In experiments on GaAs (F-43m), the bulk modulus is 77 GPa (zincblende). ZB gallium arsenide was studied in r2SCAN, where its bulk modulus B equals 72 GPa.
monoclinic PbCu₂O₂ (C2/c) was studied in derived from AMSET without the carriers' screening of phonons (r2SCAN's bands fitted to HSE06's, with spin-orbit coupling), and from the phonons' Boltzmann equation (r2SCAN+U), where its peak n-type ZT at 600 K with the lattice thermal conductivity scaled from 300 K equals 0.167.
Within HSE06+D3, CuMgAuSiTe4 (I-4) is found to have a calculated direct gap Eg^dir of 1.43 eV, a mass per unit volume of 6.17 g/cc and an energy above the lowest-energy combination of other phases of 58 meV atom⁻¹.
Within r2SCAN, the (101̄1) facet of rhombohedral Mg₃Rh₄Cd (R3̄m) is found to have a work function Φ of 3.80 eV.
Ca3YIn4 (Im-3m) was studied in r2SCAN, where its net magnetic moment μ equals 0.00 μB/atom.
orthorhombic La₄P₃Se (Cmmm) was studied in isotropic Eliashberg theory in r2SCAN, where its isotropic Migdal–Eliashberg critical temperature equals 0.0 K.
tetragonal Ag₂BeSiTe₄ (I4̄) was studied in strained cells' levels (r2SCAN, without spin-orbit coupling), where its hole deformation potential Ξh equals 2.1 eV.
cubic ScHf₃O (Pm3̄m) was studied in Eliashberg theory (on r2SCAN's linear response, with PBEsol's spin-orbit correction), where its Sommerfeld constant from r2SCAN with any spin-orbit coupling correction included equals 19.62 mJ/(mol K²), its superconducting transition temperature from anisotropic Eliashberg theory in r2SCAN, including any correction for spin-orbit coupling equals 4.3 K, its electron-phonon coupling constant λ equals 0.67, its isotropic Migdal–Eliashberg critical temperature equals 3.6 K, its r2SCAN Fermi-surface spread of the superconducting gap Δk, including any spin-orbit correction equals 54 % and its London penetration depth λL in the clean limit equals 69 nm.
cubic Ti₃Al₂O (P4₁32) was studied in r2SCAN, where its mass per unit volume equals 4.35 g/cc, its energy above the lowest-energy combination of other phases equals -48 meV atom⁻¹, its E_coh equals 5.30 eV per atom and its density of states at the Fermi level equals 0.37 per eV per atom.
trigonal SrMg₂P₂ (P3̄m1) was studied in r2SCAN, where its lattice contribution to the thermal conductivity at 300 K, maximized over direction (Boltzmann equation, r2SCAN functional) equals 8.00 W/(m·K), its lattice contribution to the thermal conductivity at 300 K (directional average, single isotope per element, r2SCAN + BTE) equals 7.56 W/(m·K), its proportion of heat-carrying phonon scattering due to four-phonon interactions in an r2SCAN BTE calculation at 300 K equals 4.0 %, its MFP below which phonons contribute 50% of κ_lat at 300 K (r²SCAN, BTE) equals 51.5 nm, its lattice thermal conductivity κa at 300 K from r2SCAN BTE calculations equals 8.00 W/(m·K) and its lattice thermal conductivity along the b axis at 300 K (BTE, r2SCAN) equals 8.00 W/(m·K).
Within r2SCAN+rVV10, Cs2BiHgI6 (P21/c) is found to have a net magnetic moment μ of 0.00 μB/atom.
Within r2SCAN, monoclinic La₂Al₂Pb₃ (C2/m) is found to have a formation energy per atom of -0.44 eV per atom.
The (010) facet of monoclinic HfMoSb₄ (Cm) was studied in r2SCAN, where its work function Φ equals 4.46 eV.
Within anisotropic Eliashberg theory in r2SCAN, ZrVC2 (R-3m) is found to have a superconducting transition temperature from anisotropic Eliashberg theory in r2SCAN, including any correction for spin-orbit coupling of 13.0 K.
CsZnI3 (Cmc21) (gap: G0W0) was studied in the Bethe-Salpeter equation (on r2SCAN's bands), where its BSE binding energy of the lowest singlet exciton equals 0.568 eV, its E(first bright exciton) − E(S1) equals 8 meV, its E(first non-dark singlet) − E(S1) equals 8 meV, its total oscillator strength of the lowest bright exciton equals 1.03 per nm³, its oscillator strength of the first bright exciton along its strongest polarization direction equals 3.1 per nm³ and its exciton singlet–triplet splitting equals 255.2 meV.
Li2Ca2Cu15 (R-3m) was studied in r2SCAN, where its net magnetic moment μ equals 0.00 μB/atom.
Within r2SCAN+rVV10, cubic RbAlO₂ (rubidium aluminate) (Fd3̄m) is found to have a mass per unit volume of 3.74 g/cc, an energy above the lowest-energy combination of other phases of 27 meV atom⁻¹ and an E_coh of 5.38 eV per atom.
tetragonal CsCuCdS₂ (I4̄m2) was studied in HSE06, where its calculated direct gap Eg^dir equals 2.28 eV, its mass per unit volume equals 4.89 g/cc and its energy above the lowest-energy combination of other phases equals 58 meV atom⁻¹.
monoclinic NaBiO₂ (C2/c) was studied in DD-r2SCANH with spin-orbit coupling, where its calculated Eg equals 2.70 eV.
Within r2SCAN+rVV10, orthorhombic NaSb₃O₄Br₂ (Amm2) is found to have a calculated Eg of 1.93 eV.
Within isotropic Eliashberg theory in PBEsol, LaNbSi3 (I4mm) is found to have an isotropic Migdal–Eliashberg critical temperature of 4.8 K.
Within r2SCAN, tetragonal Tc₇Ni₉ (I4/mmm) is found to have a bulk modulus B of 252 GPa.
monoclinic Hg₂ZnSe₃ (Cc) was studied in r2SCAN+rVV10, where its formation energy per atom equals -0.42 eV per atom.
Within r2SCAN, Ge5Te6 (C2/m) is found to have an average volume per atom of 27.6 Å³/atom.